O vacancy near the amorphous ZrO$_{2}$/amorphous Al$_{2}$O$_{3}$ interface, site with 2 Al and 1 Zr neighbors in amorphous Al$_{2}$O$_{3}$, 1.1 Å away from interface 2 by HISS (remark: one site in one model; a lower structure may be missing; the same calculation in HSE06 missed its lab check) -> (+2/0) charge transition level above the VBM of amorphous ZrO$_{2}$ 4.59 eV